First-principles data

aluminum nitride (AlN), S_N–Mg_Al complex, charge +1, spin 1/2, about Cs symmetry, nucleus: Mg with 4 N at 1.97 to 2.41 Å and 1 S at 2.35 Å, part of the defect, 2.12 Å from the atom with the most spin by DD-PBE0 on HSE06 geometries (remark: the isotropic part lacks core polarization) -> isotropic hyperfine constant a(²⁵Mg) 2.29 MHz, b(²⁵Mg) = (A∥ − a)/2 -2.05 MHz
HfO₂:Ba (Pca2₁, 6.25% cation-site substitution, 3.12% of O sites vacant for charge balance), coherently strained (001) film, -2% biaxial, disorder represented by one Hf₃₀Ba₂O₆₂ quasirandom cell, single ferroelectric domain, 1-axis long, 3-axis parallel to the fluorite-referenced polarization by PBEsol (remark: not checked against measurements) -> elastic stiffness constant C44 89 GPa, elastic stiffness constant C55 87 GPa, elastic stiffness constant C66 120 GPa
the aqueous cleavage of the Al-N bond of Al(OH)2(H2O)-NHAl(OH)2(H2O) (a cluster model of AlN) by HF with H3O⁺, 3 further explicit waters, etchant at 1 mol/L, its parts already together, a path on which the metal first binds the new group by ωB97M-V/C-PCM//B3LYP-D4 (remark: this method missed its lab check; includes the metal's uptake of water; the metal may hold too few waters; forms with a further bridge, which can be much lower, were left out) -> Gibbs free energy change at 25 °C from the separated reactants to transition state 1 (Al-F bond-forming step) -58.3 kJ mol⁻¹, ΔG of the product complex vs. separated reactants (25 °C) -167.0 kJ mol⁻¹
F_Ni defect at a site 3.4 Å under the (100) surface of ferromagnetically ordered Ni by rev-vdW-DF2 -> perpendicular height of fluorine measured from the outermost atoms of the clean surface -3.20 Å, F displacement from the ideal lattice site 0.46 Å, F–Ni nearest-neighbour distance 2.15 Å, partial charge on F from Bader analysis -0.70 e, Δm_tot of the slab -0.1 μB, maximum displacement of the host atoms 0.08 Å
cubic ruthenium silicide (RuSi) in Pm-3m, biaxial tension, ε_xx = ε_yy, σ_zz = 0, z ⊥ (100) by RPBE -> average in-plane true stress at 0.8% biaxial strain 4.18 GPa, average in-plane true stress at 2% biaxial strain 9.97 GPa, average in-plane true stress at 4% biaxial strain 18.3 GPa, average in-plane true stress at 6% biaxial strain 25.1 GPa
SiH₂(OH)-SiH₃ + ClO⁻ reaction in water (Si–Si bond oxidation, silicon cluster model), one-step oxidation, [etchant] = 1 M, 3 extra explicit H2O by DLPNO-CCSD(T)/CBS//B3LYP-D4 plus ωB97M-V/SMD solvation (remark: this method missed its lab check; the change with temperature is unreliable; only the oxidant's O transfer was searched, and its Cl transfer may be much faster) -> log10 of the Eyring rate constant per bond (s⁻¹) at 80 °C and 1 M etchant 5.2
antipolar orthorhombic (Pbca) Hf₀.₅Zr₀.₅O₂ doped with 6.25 cat.% Sn, lattice-matched to the polar phase's (001) plane under 0% biaxial strain, own minimum-energy orientation, cation disorder from a single Hf₁₅Zr₁₅Sn₂O₆₄ SQS by r²SCAN+rVV10 -> cell volume per cation 33.17 Å3, σ_in-plane, mean (+ tensile, − compressive) -0.3 GPa
Al₀.₆₇Sc₀.₃₃N in the flat-layer P6_3/mmc-type hexagonal structure (planarity imposed), with Ca on 4.17% and Hf on 4.17% of cation sites, zero stress, one Al₂₈Sc₁₆Hf₂Ca₂N₄₈ special quasirandom structure (SQS) by r2SCAN (remark: not checked against measurements) -> unit-cell edge length a 3.486 Å, c-axis lattice constant 4.336 Å
amorphous In-Ga oxide (In:Ga = 1:5), Ga atom (with a share of the trapped electrons; neighbours O at 1.90, 1.91 and 1.95 Å; nearest metal Ga at 2.50 Å; 1.36 Å from the defect) at an O vacancy (charge 0; the missing O was bonded to 3 Ga; nearest metals Ga at 1.4 Å, Ga at 1.8 Å, Ga at 2.2 Å, Ga at 3.4 Å and Ga at 3.4 Å) by LAK on r²SCAN geometries (remark: such values missed their lab check; a learned potential made the glass) -> gallium-71 quadrupolar coupling C_Q -24.5 MHz, η (EFG) 0.66
a-In-Zn-O (cation ratio In:Zn = 1:5), O atom (bonded to 1 In and 3 Zn; 3.41 Å from the defect) at an O vacancy holding one H (charge +1; as H on metal; the missing O was bonded to 1 In and 3 Zn; nearest metals Zn at 2.1 Å, Zn at 2.2 Å, Zn at 2.4 Å, In at 2.4 Å and Zn at 3.1 Å) by r2SCAN (remark: such values missed their lab check; a learned potential made the glass) -> nuclear quadrupole coupling constant C_Q of ¹⁷O 3.07 MHz, η (EFG) 0.66
clean hexagonal La₂O₃(0001), ordered monolayer of the sulfonic acid C6H6O3S (R-SO3H → RSO3* + H*, R = phenyl, H* on a surface anion), areal density 3.74 nm⁻², 2-molecule supercell by r²SCAN+rVV10 on rev-vdW-DF2 geometries (remark: this kind of calculation missed its lab check; such changes were mostly too negative; includes a rearrangement of the surface) -> change in work function after coating, taken as the vacuum-level step with band bending neglected -0.97 eV
a-In-Zn-O (cation ratio In:Zn = 1:3), O atom (neighbours Zn at 1.89 Å (which has 3 O), Zn at 2.06 Å (4 O), Zn at 2.06 Å (4 O), In at 2.25 Å (5 O); 1.57 Å from the defect) at an O vacancy (charge +2; the missing O was bonded to 1 In and 3 Zn; nearest metals Zn at 2.1 Å, Zn at 2.1 Å, In at 2.5 Å, Zn at 2.8 Å and In at 3.3 Å) by r²SCAN with a full core hole (remark: such values missed their lab check; a learned potential made the glass) -> E_onset(with defect) − E_onset(without defect) for the same atom's O K-edge absorption 0.27 eV, change in oxygen K-edge X-ray absorption centroid energy from that of the same atom without the defect 0.18 eV